First-principles data

With DFT-HSE06, we obtain for monoclinic KOH·4H₂O (P2₁/c) a calculated band gap of 6.67 eV.

With DFT-HSE06, we obtain for monoclinic Fe(SO₄)₂ (C2/m) a calculated band gap of 0.00 eV.

With DFT-HSE06, we obtain for rhombohedral Cs₂Ti(BO₃)₂ (R3̄m) a calculated band gap of 3.67 eV.

Calculations on rhombohedral NaInS₂ (R3̄m) with GW (G0W0@r²SCAN) yield a calculated band gap of 3.28 eV. As measured, it has a band gap of 2.3 eV.